| formula | symmetry | functional | result |
|---|---|---|---|
| MnIrP | Pnma | r2SCAN with spin–orbit coupling | Mn orbital moment for magnetization along the b axis 0.032 Bohr magnetons; Ir orbital moment for magnetization along the b axis 0.024 Bohr magnetons; P orbital moment for magnetization along the b axis 0.000 Bohr magnetons; m$_{L}$(Mn) with spins along the a direction 0.026 Bohr magnetons; m$_{L}$(Ir) with spins along the a direction 0.026 Bohr magnetons; m$_{L}$(P) with spins along the a direction 0.002 Bohr magnetons |
| Co$_{2}$RuZnN | P4/mmm | r2SCAN with spin–orbit coupling | m$_{L}$(Co) with spins along the c direction 0.024 Bohr magnetons |